First-principles data

With DFT-HSE06, we obtain for substitutional Ta on the Si site in 4H-SiC (4H polytype, charge -1, spin 1, on the quasi-cubic site of Si, about C3v symmetry, nucleus: Ta with 5 C at 2.07 to 2.77 Å, part of the defect and with the most spin) (remark: transition-metal guests' couplings missed their lab check; much of the isotropic part may be the PAW potential's error; the PAW potential made test molecules' isotropic parts too large; the orbital term is left out, and may be large; the isotropic part lacks core polarization; in a test radical the isotropic part was over 25% off the all-electron value) a ¹⁸¹Ta hyperfine matrix eigenvalue with the smallest absolute value of -167 MHz, a ¹⁸¹Ta principal hyperfine constant of second-largest magnitude of -210 MHz and a principal ¹⁸¹Ta hyperfine coupling constant (largest in magnitude) of -210 MHz.